DFT results

crystal  case  method  remark  result
substrate-free Hf0.5Zr0.5O2 film with a thickness of 8 cation layers, cut parallel to the (101) plane of the polar Pca21 crystal  polar along c, Hf and Zr ordered in alternate layers, positive face carrying 1 extra OH⁻ and negative face 1 extra H⁺ per 37 Å²  r2SCAN+rVV10  not checked against measurements; sensitive to the arrangement of H; the k-mesh can miss a band edge  ionization potential of the positively poled surface 6.26 eV; ionisation energy I of the surface with negative bound charge 6.11 eV; electron affinity (positive polarization face) 1.88 eV; χ (P⁻ surface) 1.73 eV; computed band gap (counting any surface states) 4.38 eV
wurtzite GaN (10-10) slab model (space group P63mc, 3 cation layers, no substrate)  pristine surface  HSE06 on r2SCAN+rVV10 geometries  this method missed its lab check; the k-mesh can miss a band edge  IP (bulk VBM, average of both sides) 6.51 eV
substrate-free HfO2 film with a thickness of 3 cation layers, cut parallel to the (001) plane of the polar Pca21 crystal  polarized along c, with OH⁻ and H⁺ bound to the positive and negative surfaces respectively, each at a coverage of 1 per 26 Å²  one-shot HSE06 on r2SCAN+rVV10 orbitals and geometries  not checked against measurements; sensitive to the arrangement of H; the k-mesh can miss a band edge  ionization potential of the positively poled surface 6.95 eV; ionisation energy I of the surface with negative bound charge 7.19 eV; electron affinity (positive polarization face) 2.03 eV; χ (P⁻ surface) 2.27 eV; computed band gap (counting any surface states) 4.92 eV
a free-standing (101) film of 8 cation layers cut from non-polar orthorhombic (Pbcn) ZrO2  indexed on a 5.0 × 5.6 × 5.2 Å cell, with 3 H2O taken up on each face per 41 Å² cell  r2SCAN+rVV10  not checked against measurements; the Pbcn crystal isn't quite a minimum; sensitive to the arrangement of H; the k-mesh can miss a band edge  two-surface average ionization energy (IE) 6.53 eV; χ (mean of both faces) 1.69 eV; computed band gap (counting any surface states) 4.85 eV
wurtzite AlN (10-10) slab model (space group P63mc, 6 cation layers, no substrate)  double-sided adsorption, 1 H2O per side per (2×1) cell of 31 Å²  r2SCAN+rVV10  not checked against measurements; sensitive to the arrangement of H; the k-mesh can miss a band edge  two-surface average ionization energy (IE) 4.41 eV; χ (mean of both faces) 1.19 eV; computed band gap (counting any surface states) 3.23 eV
6-cation-layer rutile (P42/mnm) GeO2(100) slab in vacuum  pristine surface  HSE06 on r2SCAN+rVV10 geometries  not checked against measurements; the k-mesh can miss a band edge  two-surface average ionization energy (IE) 9.68 eV; χ (mean of both faces) 5.66 eV; computed band gap (counting any surface states) 4.03 eV
5-cation-layer unsupported (101) slab of anatase TiO2 (space group I41/amd)  pristine surface  r2SCAN+rVV10  not checked against measurements; the k-mesh can miss a band edge  two-surface average ionization energy (IE) 7.71 eV; χ (mean of both faces) 5.05 eV; computed band gap (counting any surface states) 2.65 eV
a free-standing (100) film of 4 cation layers cut from β (C2/m) Ga2O3  indexed on a 12.2 × 3.0 × 5.8 Å cell, bare  one-shot HSE06 on r2SCAN+rVV10 orbitals and geometries  this method missed its lab check; the k-mesh can miss a band edge  IP (bulk VBM, average of both sides) 8.20 eV